crystal & symmetry & system & functional & remark & result \\
\hline
chalcopyrite Sb$_{2}$SiZn & - & silicon vacancy & r²SCAN+rVV10 with HSE06 band edges & further charges may be stable & unpaired-electron count n$_{unp}$ at a net charge of 0 0.00; unpaired-electron count n$_{unp}$ at a net charge of -3 1 \\
Sr4SeS3 & C2/m & Se on S's site, site 2d at 0 0.5 0.5 & r²SCAN+rVV10 with HSE06 band edges & - & unpaired-electron count n$_{unp}$ at a net charge of +1 1; unpaired-electron count n$_{unp}$ at a net charge of 0 0.00 \\
KAgO & I4/mmm & C on O's site & r²SCAN with HSE06 band edges & - & unpaired-electron count n$_{unp}$ at a net charge of +2 0.00; unpaired-electron count n$_{unp}$ at a net charge of +1 1; unpaired-electron count n$_{unp}$ at a net charge of 0 2; unpaired-electron count n$_{unp}$ at a net charge of -1 1 \\
K4GeSe4 & P-43n & interstitial Se & r²SCAN+rVV10 with HSE06 band edges & - & unpaired-electron count n$_{unp}$ at a net charge of +2 0.00; unpaired-electron count n$_{unp}$ at a net charge of +1 1; unpaired-electron count n$_{unp}$ at a net charge of 0 0.00; unpaired-electron count n$_{unp}$ at a net charge of -2 0.00 \\
monoclinic palladium diselenide & P2$_{1}$/c & substitutional antimony on the selenium site & r²SCAN+rVV10 with HSE06 band edges & further charges may be stable & unpaired-electron count n$_{unp}$ at a net charge of 0 1; unpaired-electron count n$_{unp}$ at a net charge of -1 0.00 \\
ZnMo2O7 & P21 & Co on Zn's site & r²SCAN with HSE06 band edges & - & unpaired-electron count n$_{unp}$ at a net charge of +3 4; unpaired-electron count n$_{unp}$ at a net charge of 0 3; unpaired-electron count n$_{unp}$ at a net charge of -1 2 \\
ferroelectric LiTaO3 & R3c & interstitial F & r²SCAN with HSE06 band edges & - & unpaired-electron count n$_{unp}$ at a net charge of +3 0.00; unpaired-electron count n$_{unp}$ at a net charge of +2 1; unpaired-electron count n$_{unp}$ at a net charge of +1 0.00; unpaired-electron count n$_{unp}$ at a net charge of -1 0.00 \\
Mg2ZnSe2S & Cmc21 & Mg vacancy & r²SCAN with HSE06 band edges & - & unpaired-electron count n$_{unp}$ at a net charge of +2 0.00; unpaired-electron count n$_{unp}$ at a net charge of -1 1; unpaired-electron count n$_{unp}$ at a net charge of -2 0.00 \\
InAsS4 & I-4 & F on S's site & r²SCAN+rVV10 with HSE06 band edges & - & unpaired-electron count n$_{unp}$ at a net charge of +1 0.00; unpaired-electron count n$_{unp}$ at a net charge of 0 1; unpaired-electron count n$_{unp}$ at a net charge of -1 0.00 \\
Gd2S3-type yttrium oxide & Pnma & substitutional manganese on the yttrium site, direct coordinates 0.26 0.25 0.95, Wyckoff symbol 4c & r²SCAN with HSE06 band edges & further charges may be stable & unpaired-electron count n$_{unp}$ at a net charge of +3 1; unpaired-electron count n$_{unp}$ at a net charge of +2 2; unpaired-electron count n$_{unp}$ at a net charge of +1 3; unpaired-electron count n$_{unp}$ at a net charge of 0 4; unpaired-electron count n$_{unp}$ at a net charge of -1 5 \\
cubic lithium hexahydridoplatinate(IV) & Fm$\bar{3}$m & hydrogen vacancy & r²SCAN with HSE06 band edges & - & unpaired-electron count n$_{unp}$ at a net charge of +1 0.00; unpaired-electron count n$_{unp}$ at a net charge of 0 1; unpaired-electron count n$_{unp}$ at a net charge of -1 0.00 \\
La4Al2O9 & P21/c & interstitial La & r²SCAN with HSE06 band edges & - & unpaired-electron count n$_{unp}$ at a net charge of +3 0.00; unpaired-electron count n$_{unp}$ at a net charge of +2 1; unpaired-electron count n$_{unp}$ at a net charge of +1 2; unpaired-electron count n$_{unp}$ at a net charge of 0 1; unpaired-electron count n$_{unp}$ at a net charge of -1 2 \\